| formula | functional | remark | barrier height Φ<sub>Bn</sub> [eV] | barrier height Φ<sub>Bp</sub> [eV] | lab value |
|---|---|---|---|---|---|
| rubidium oxide (110) covered by silver(110), lattice match 3 | r2SCAN+rVV10 with HSE06 band edges | this method failed a lab check: a barrier's change between two metals on one substrate | 1.46 | 1.28 | - |
| AlGaSb<sub>2</sub>(110)–vanadium disilicide interface | r2SCAN with HSE06 band edges | this method failed a lab check: a barrier's change between two contacts on one III–V crystal; this method failed a lab check: a barrier's change between two nitrides or other such compounds on Si or Ge | 0.227 | 0.621 | - |
| Zn<sub>3</sub>Mo<sub>2</sub>O<sub>9</sub>(001) covered by hexagonal niobium nitride (10-10) | r2SCAN+rVV10 with HSE06 band edges | this method failed a lab check: a barrier's change between two metals on one substrate | 2.17 | 2.23 | - |
| gadolinium niobate (110) covered by nickel monoaluminide (110), lattice match 3 | r2SCAN+rVV10 with HSE06 band edges | this method failed a lab check: a barrier's change between two metals on one substrate; 4f levels left out | 1.62 | 3.57 | - |
| P42/nmc Nb4O5(100) on P213 RuSi(110) | r2SCAN+rVV10 with HSE06 band edges | this method failed a lab check: a barrier's change between two metals on one substrate | 0.447 | 0.249 | - |
| yttrium orthovanadate (100) covered by BaAg<sub>2</sub>(011) | r2SCAN+rVV10 with HSE06 band edges | this method failed a lab check: a barrier's change between two metals on one substrate | 0.290 | 4.16 | - |
| cubic germanium telluride (100) covered by tetragonal molybdenum dioxide (001), lattice match 2 | r2SCAN+rVV10 with HSE06 band edges | this method failed a lab check: a barrier's change between two metals on one substrate | 0.223 | 0.0587 | - |
| silicon(001)–rhenium monosilicide interface | r2SCAN with HSE06 band edges | - | 0.659 | 0.460 | - |
| Fm-3m NdSb(100) on Fm-3m KCl(100) | r2SCAN+rVV10 with HSE06 band edges | this method failed a lab check: a barrier's change between two metals on one substrate; 4f levels left out | 1.48 | 5.11 | - |
| zirconium silicon telluride contact to ML α-In<sub>2</sub>Se<sub>3</sub> (octahedral indium down) | r2SCAN+rVV10 with HSE06 band edges | this method failed a lab check: a barrier's change between two contacts, against spectra | -0.0852 | 1.62 | - |
| cadmium diarsenide (100) covered by zirconium ditelluride (0001) | r2SCAN+rVV10 with HSE06 band edges | this method failed a lab check: a barrier's change between two metals on one substrate | 0.805 | 0.104 | - |
| Ga<sub>2</sub>AsSb(110)–titanium monosilicide interface | r2SCAN with HSE06 band edges | this method failed a lab check: a barrier's change between two contacts on one III–V crystal; this method failed a lab check: a barrier's change between two nitrides or other such compounds on Si or Ge | 0.0631 | 0.349 | - |
| Pm-3m ScRh3(100) on Fm-3m KF(100) | r2SCAN+rVV10 with HSE06 band edges | this method failed a lab check: a barrier's change between two metals on one substrate | 0.878 | 7.52 | - |
| indium antimonide (100) covered by Ba<sub>2</sub>Nb<sub>5</sub>O<sub>9</sub>(001) | r2SCAN+rVV10 with HSE06 band edges | this method failed a lab check: a barrier's change between two metals on one substrate | -0.371 | 0.459 | - |
| hexagonal molybdenum disulfide (0001) covered by LaRu<sub>2</sub>(111) | r2SCAN+rVV10 with HSE06 band edges | this method failed a lab check: a barrier's change between two metals on one substrate | 0.411 | 1.04 | - |
| nickel disilicide (111) contact to ML molybdenum ditelluride | r2SCAN+rVV10 with HSE06 band edges | this method failed a lab check: a barrier's change between two contacts, against spectra | 0.581 | 0.795 | - |
| aluminum tetraoxycarbide (110) covered by bismuth(0001) | r2SCAN+rVV10 with HSE06 band edges | this method failed a lab check: a barrier's change between two metals on one substrate | 2.53 | 2.68 | - |
| Bi<sub>2</sub>Al<sub>4</sub>O<sub>9</sub>(010) covered by tungsten monoboride (001) | r2SCAN+rVV10 with HSE06 band edges | this method failed a lab check: a barrier's change between two metals on one substrate | 1.25 | 2.61 | - |
| Fm-3m Pt(100) on I41/amd TiO2(112) | r2SCAN+rVV10 with HSE06 band edges | this method failed a lab check: a barrier's change between two metals on one substrate | 0.872 | 2.72 | Pt on TiO2 (rutile): Schottky barrier for electrons = 0.5 eV (n-type, in air) |
| barium oxide (100) covered by rhenium(10-10) | r2SCAN+rVV10 with HSE06 band edges | this method failed a lab check: a barrier's change between two metals on one substrate | 0.0815 | 3.15 | - |
| cubic cadmium selenide (110) covered by Mo<sub>3</sub>B<sub>2</sub>(201) | r2SCAN+rVV10 with HSE06 band edges | this method failed a lab check: a barrier's change between two metals on one substrate | -0.342 | 1.73 | - |
| Pm-3m YPt3(111) on Pnma SrZnO2(001) | r2SCAN+rVV10 with HSE06 band edges | this method failed a lab check: a barrier's change between two metals on one substrate | 0.829 | 3.03 | - |
| Pm-3m NdCd(111) on P-3m1 SrMg2N2(0001) | r2SCAN+rVV10 with HSE06 band edges | this method failed a lab check: a barrier's change between two metals on one substrate; 4f levels left out | 1.13 | 1.82 | - |
| In<sub>2</sub>AsP(110)–niobium disilicide interface | r2SCAN with HSE06 band edges | this method failed a lab check: a barrier's change between two contacts on one III–V crystal; this method failed a lab check: a barrier's change between two nitrides or other such compounds on Si or Ge | -0.188 | 0.939 | - |